Simulation summary

| compound | symmetry | case | functional | result |
|---|---|---|---|---|
| lanthanum polonide | No. 225 | - | phonons alone in r2SCAN, at 300 K | electronic mean free path ℓ at T = 300 K calculated with r²SCAN 3.7 nm |
| NaIrS | P213 | - | r²SCAN | crystal density 7.08 g/cm³; E<sub>coh</sub> 4.15 eV per atom; electronic density of states at the Fermi level N(E<sub>F</sub>) 0.218 per eV per atom |
| tungsten oxytribromide | No. 71 | - | GGA-PBEsol | static dielectric constant 31.8 |
| sodium tantalate | No. 74 | - | r2SCAN+rVV10 | total magnetic moment per atom 0.00 μ_B/atom |
| potassium platinum phosphide (K<sub>2</sub>PtP) | No. 63 | - | r2SCAN+rVV10 | calculated energy gap 0.00 eV |
| 3R-silver ferrite | - | - | r2SCAN+U | m*<sub>DOS</sub>,e 1.12 m_e; minimum CB to CB+1 separation ΔE<sub>min</sub> around the CBM 0.31 eV; electron effective mass in the lightest direction 0.36 m_e; heaviest principal electron mass 2.29 m_e; interband spacing to the next-higher band at the electron band edge 0.54 eV; hole DOS mass 7.23 m_e |
| AcOsN2 | P4/mmm | - | r²SCAN | electrical resistivity at 300 K 11.0 μΩ-cm |
| rubidium rhodium phosphide (RbRhP) | No. 129 | - | r2SCAN+rVV10 | energy of exfoliation 24.4 meV/Å^2; E<sub>exf</sub> (no vdW term) 19.3 meV/Å^2 |
| Cd<sub>2</sub>LaO<sub>6</sub>Sb | No. 146 | - | a calculation of effective masses (r2SCAN on HSE06's structure, without spin-orbit coupling) | mean hole effective mass m<sub>h</sub>* 3.35 m_e; m*<sub>DOS</sub>,e 0.30 m_e; electron effective mass in the lightest direction 0.30 m_e; heaviest principal electron mass 0.31 m_e; interband spacing to the next-higher band at the electron band edge 2.74 eV; hole DOS mass 8.90 m_e |
| Cs<sub>2</sub>FNbO<sub>3</sub> | No. 36 | - | r2SCAN+rVV10 | total magnetic moment per atom 0.00 μ_B/atom |
| Ra-Au compound Ra<sub>3</sub>Au<sub>2</sub> | No. 12 | - | r²SCAN | cell volume per atom 43.9 Å³ per atom |
| bismuth telluroiodide | No. 62 | temperature: 600, bands: hse06, doping: 20 | Boltzmann transport at a constant relaxation time (r2SCAN's bands fitted to HSE06's, with spin-orbit coupling) | S (p-type, 10²⁰ cm⁻³, 600 K, constant τ) 266 uV/K; conductivity effective mass at a hole concentration of 10²⁰ cm⁻³ and 600 K 1.52 m_e; Fermi surface complexity factor at 600 K for a hole concentration of 10²⁰ cm⁻³ 1.3; maximum p-type power factor at 600 K (τ = 10 fs) 17.7 μW/(cm K²); maximum p-type power factor along the best axis at 600 K (τ = 10 fs) 35.6 μW/(cm K²); p-type power factor anisotropy at 600 K (best-axis peak over worst-axis value at the same doping) 4.9 |